crystal	symmetry	system	method	result
HfBi2SrS6	R3	-	HSE	calculated band-gap energy 2.3 eV
NiAs-type PtSn	P63/mmc	As substituting for Sn, 1 in 24	r2SCAN+SOC	near-Fermi-level density of states (DOS, window half-width ≈ 0.4 eV) 0.324 states/eV per atom